{"compound": "Ba2LuScAu2Te6", "space_group": "C2/m", "method": "optPBE-vdW", "volume [Å³/atom]": 31.6}
{"compound": "RuB2 (ruthenium boride)", "space_group": "Pmmn", "system": "Si(Ru) center, 1 of 8 replaced", "method": "PET-MAD-S 1.6 (machine-learned potential)", "substitution energy [eV]": 3.25}
{"compound": "In2Ga4Te5Se", "system": "neutral V(Te) center (site 5 of 5) in a sheet, 36-atom host supercell", "method": "HSE06 hybrid DFT", "remark": "doubtful", "ionization energy [eV]": 5.53}
{"compound": "intermetallic ZrVMn4", "space_group": "F-43m", "system": "neutral v(Mn) center, 24-atom host supercell", "method": "r2SCAN+rVV10", "remark": "doubtful", "density of states within about 0.4 eV of the Fermi level [states/eV per atom]": 0.891, "spin polarisation near the Fermi level [%]": 0.13, "net spin moment of the cell [μB]": 22.35, "largest spin moment on one atom [μB]": 2.997}